First-principles data

Formula & System & Method & Remark & Initial-state energy EIS referenced to the isolated neutral passivated dangling bond and HCl(g) [eV] \\
\hline
Si DB with Si_2O backbonding near the Al2O3/Si(001) interface & 0.6 Å into the Si from interface 1, the upper (001) face of Si against Al2O3, total charge 0, reaction: among the atoms of Si-H + HCl, a step that breaks Si-H and O-H and forms Si-Cl, Al-O and H-H & RPBE & one path at one site in one model; not checked against measurements & 1.00 \\